Calculated properties

crystal  space group  system  functional  remark  result
hydroxylated monoclinic HfO2(-111), with 2.3 terminal OH and 2.3 bridging OH per nm²  -  C atom (in C8H24N4Ta; bonded to 3 H and N; one of 8 alike) of the adsorbed product of the step O-H* + Ta(NMe2)5 → O-Ta(NMe2)4* + HNMe2, coverage 0.76 per nm²  r2SCAN on r2SCAN+rVV10 geometries  the product may have lower forms  ground-state Bader charge of C 0.39 e; Bader charge on C in the core-hole state, including the charge of the hole -0.73 e; Bader electrons gained by the adsorbate upon core-hole creation (overestimates the charge transfer) 0.15; range of initial-state C 1s core-level shifts among like atoms (max − min) 0.43 eV
bare (111)-oriented copper surface  -  C atom (in C4O4W; bonded to O and W; one of 2 alike) of the adsorbed product of the step W(CO)5* → W(CO)4* + CO* (earlier: W(CO)6 dissociates at its bond to CO), coverage 1.14 per nm²  r2SCAN on r2SCAN+rVV10 geometries  the product may have lower forms  ground-state Bader charge of C 0.82 e; Bader charge on C in the core-hole state, including the charge of the hole 0.17 e; Bader electrons gained by the adsorbate upon core-hole creation (overestimates the charge transfer) 0.87; range of initial-state C 1s core-level shifts among like atoms (max − min) 0.07 eV
(-111)-oriented monoclinic ZrO2 after surface hydroxylation (4.5 × 10¹⁴ OH/cm² in bridging sites)  -  C atom (bonded to 2 C and S) of intact adsorbed PhSH, coverage 0.75 per nm²  r2SCAN on r2SCAN+rVV10 geometries  at best metastable, as a reacted form is lower  ground-state Bader charge of C -0.23 e; Bader charge on C in the core-hole state, including the charge of the hole -1.24 e; Bader electrons gained by the adsorbate upon core-hole creation (overestimates the charge transfer) 0.13
bare (110) face of GaAs  -  C atom (in CH3; bonded to 3 H, and to Ga of the surface) of the adsorbed product of the step AlMe3 → AlMe2* + Me*, coverage 0.74 per nm²  r2SCAN on r2SCAN+rVV10 geometries  the product may have lower forms  ground-state Bader charge of C -0.37 e; Bader charge on C in the core-hole state, including the charge of the hole -1.21 e; Bader electrons gained by the adsorbate upon core-hole creation (overestimates the charge transfer) 0.42
bare NiAl(110)  -  C atom (bonded to 2 C and O) of intact adsorbed phenol, coverage 1.08 per nm²  r2SCAN on r2SCAN+rVV10 geometries  -  ground-state Bader charge of C 0.30 e; Bader charge on C in the core-hole state, including the charge of the hole -0.72 e; Bader electrons gained by the adsorbate upon core-hole creation (overestimates the charge transfer) 0.60
α-Al2O3 (0001) (hydroxylated, bridging OH: 15.3 nm⁻²)  -  C atom (in a molecule with no bond to the surface; bonded to 3 H and C) of intact adsorbed butanal, coverage 0.73 per nm²  r2SCAN on r2SCAN+rVV10 geometries  -  ground-state Bader charge of C 0.06 e; Bader charge on C in the core-hole state, including the charge of the hole -1.10 e; Bader electrons gained by the adsorbate upon core-hole creation (overestimates the charge transfer) 0.07
p(2×2) asymmetric-dimer reconstruction of clean Ge(100)  -  C atom (in CH3; bonded to 3 H, and to Ge of the surface; one of 2 alike) of the adsorbed product of the step AlMe2* → AlMe* + Me* (earlier: AlMe3 monomer dissociates at its bond to Me), coverage 0.78 per nm²  r2SCAN on r2SCAN+rVV10 geometries  the product may have lower forms  ground-state Bader charge of C -0.41 e; Bader charge on C in the core-hole state, including the charge of the hole -1.19 e; Bader electrons gained by the adsorbate upon core-hole creation (overestimates the charge transfer) 0.42; range of initial-state C 1s core-level shifts among like atoms (max − min) 0.12 eV
bare (10-10) face of AlN  -  C atom (in C4H10Ga; bonded to 2 H, C and Ga; one of 2 alike) of reacted GaEt3 (split into C4H10Ga (on Al and N) and C2H5 (on Al)), coverage 1.08 per nm²  r2SCAN on r2SCAN+rVV10 geometries  other products may be lower  ground-state Bader charge of C -0.38 e; Bader charge on C in the core-hole state, including the charge of the hole -1.19 e; Bader electrons gained by the adsorbate upon core-hole creation (overestimates the charge transfer) 0.21; range of initial-state C 1s core-level shifts among like atoms (max − min) 0.07 eV
bare (100) face of TiN  -  C atom (in C12H29N3Ta; bonded to 3 H and C; one of 7 alike) of the adsorbed product of the step Ta(NtBu)(NEt2)3 → Ta(NtBu)(NEt2)2* + NEt2*, coverage 0.86 per nm²  r2SCAN on r2SCAN+rVV10 geometries  the product may have lower forms; the hole is probably overscreened in this small cell  Bader charge on C in the core-hole state, including the charge of the hole -1.10 e; Bader electrons gained by the adsorbate upon core-hole creation (overestimates the charge transfer) 0.59
bare (10-10) face of GaN  -  C atom (bonded to F and 2 C, and to Ga of the surface; one of 2 alike) of intact adsorbed hexafluorobutadiene, coverage 1.01 per nm²  r2SCAN on r2SCAN+rVV10 geometries  -  ground-state Bader charge of C 0.36 e; Bader charge on C in the core-hole state, including the charge of the hole -0.34 e; Bader electrons gained by the adsorbate upon core-hole creation (overestimates the charge transfer) 0.60
bare CoSi2(111), ending in a Si-Co-Si trilayer  -  C atom (bonded to 3 H and In; one of 3 alike) of intact adsorbed InMe3, coverage 0.91 per nm²  r2SCAN on r2SCAN+rVV10 geometries  at best metastable, as a reacted form is lower  ground-state Bader charge of C -0.36 e; Bader charge on C in the core-hole state, including the charge of the hole -1.21 e; Bader electrons gained by the adsorbate upon core-hole creation (overestimates the charge transfer) 0.46; range of initial-state C 1s core-level shifts among like atoms (max − min) 0.07 eV
α-cristobalite SiO2(101) with 4.9 single silanols per nm²  -  C atom (in a molecule with no bond to the surface; bonded to 2 H, O and C; one of 3 alike) of intact adsorbed Sb(OEt)3, coverage 0.61 per nm²  r2SCAN on r2SCAN+rVV10 geometries  less sure, as electrons probably drifted into a level that the hole pulls down  Bader charge on C in the core-hole state, including the charge of the hole -0.59 e; Bader electrons gained by the adsorbate upon core-hole creation (overestimates the charge transfer) 0.07
bare Si(111), with adatoms and rest atoms (2×2)  -  C atom (in C5H7O2; bonded to O and 2 C; one of 2 alike) of reacted acetylacetone (enol) (split into C5H7O2 (on Si) and H (on Si)), coverage 0.65 per nm²  r2SCAN on r2SCAN+rVV10 geometries  the real surface's full reconstruction is left out; other products may be lower  ground-state Bader charge of C 0.59 e
bare (111)-oriented iridium surface  -  C atom (bonded to 3 H and C; one of 4 alike) of intact adsorbed Zr(NEtMe)4, coverage 0.63 per nm²  r2SCAN on r2SCAN+rVV10 geometries  a charge-transfer final state, so the main line may lie higher  Bader charge on C in the core-hole state, including the charge of the hole -1.10 e; Bader electrons gained by the adsorbate upon core-hole creation (overestimates the charge transfer) 0.51
hydroxylated wurtzite ZnO(0001), with 5.6 bridging OH per nm²  -  C atom (bonded to H and 2 C; one of 3 alike) of intact adsorbed pyridine, coverage 0.92 per nm²  r2SCAN on r2SCAN+rVV10 geometries  the slab has an unscreened polarization field; a bond of the surface opens; less sure, as electrons probably drifted into a level that the hole pulls down  Bader charge on C in the core-hole state, including the charge of the hole -1.25 e; Bader electrons gained by the adsorbate upon core-hole creation (overestimates the charge transfer) 0.26
bare Pd(111)  -  C atom (bonded to 3 H and N; one of 8 alike) of intact adsorbed Hf(NMe2)4, coverage 0.95 per nm²  r2SCAN on r2SCAN+rVV10 geometries  -  ground-state Bader charge of C 0.29 e; Bader charge on C in the core-hole state, including the charge of the hole -0.79 e; Bader electrons gained by the adsorbate upon core-hole creation (overestimates the charge transfer) 0.58; range of initial-state C 1s core-level shifts among like atoms (max − min) 0.29 eV
bare (0001)-oriented cobalt surface  -  C atom (in C6H14N; bonded to H, N and 2 C; one of 2 alike) of the adsorbed product of the step SiH3(NiPr2) → SiH3* + NiPr2*, coverage 1.19 per nm²  r2SCAN on r2SCAN+rVV10 geometries  the product may have lower forms  ground-state Bader charge of C 0.38 e; Bader charge on C in the core-hole state, including the charge of the hole -0.70 e; Bader electrons gained by the adsorbate upon core-hole creation (overestimates the charge transfer) 0.60
Ta5N6  P6_3/mcm, #193  interstitial carbon (C_i) diffusion, at rest C takes a site of N and pushes that atom out, at the highest saddle for diffusion in three dimensions, C next to 3 N and 4 Ta  r²SCAN  the real crystal is probably full of vacancies, unlike this ideal one  C Bader charge -1.08 e; Bader atomic volume of carbon 7.3 Å^3
hydroxylated (001) face of anatase-phase TiO2 bearing 4.7 terminal OH groups per square nanometer  -  C atom (in C6H16N2Ti; bonded to 3 H and N; 2.2 Å above the adsorbate-free surface's top heavy atom) of the adsorbed product of the step O-H* + O-Ti(NEtMe)3* → (O)2Ti(NEtMe)2* + HNEtMe (earlier: Ti(NEtMe)4 binds at O-H and loses NEtMe as HNEtMe), coverage 0.78 per nm²  r2SCAN on r2SCAN+rVV10 geometries  the real surface's full reconstruction is left out; the product may have lower forms  ground-state Bader charge of C 0.31 e; Bader charge on C in the core-hole state, including the charge of the hole -0.76 e; Bader electrons gained by the adsorbate upon core-hole creation (overestimates the charge transfer) 0.14
bare zinc-blende ZnS(110)  -  C atom (bonded to O and 2 C; one of 2 alike) of intact adsorbed acetylacetone (enol), coverage 0.82 per nm²  r2SCAN on r2SCAN+rVV10 geometries  less sure, as electrons probably drifted into a level that the hole pulls down  Bader charge on C in the core-hole state, including the charge of the hole -0.34 e; Bader electrons gained by the adsorbate upon core-hole creation (overestimates the charge transfer) 0.42
one additional C atom incorporated in an amorphous Ta50C25N25 matrix  -  in one cell, at the highest saddle of the easiest endless path, with nearby atoms N 1.92, Ta 2.10, Ta 2.16, Ta 2.18, Ta 2.33 Å away  r²SCAN  a learned potential made the glass  net Bader charge of the carbon atom -1.07 e; approximate partial volume of C 2.6 Å^3; maximum atomic displacement in the host (occurring for Ta) 1.03 Å
bare (111) face of Cu2O  -  C atom (in C11H19O2; bonded to H and 2 C) of reacted 2,2,6,6-tetramethyl-3,5-heptanedione (enol) (split into C11H19O2 (on Cu) and H (on O)), coverage 0.81 per nm²  r2SCAN on r2SCAN+rVV10 geometries  another termination may be more stable; the surface is metastable, as it has a lower form; includes a rearrangement of the slab; other products may be lower  ground-state Bader charge of C -0.01 e